Simulation summary

sulfur at the (001) twist boundary (Σ5) of fcc copper, 1.56 solute atoms/nm² by r²SCAN (remark: this method missed its lab check) → segregation energy from its most stable site in bulk Cu (negative if bound) (most stable site) -0.70 eV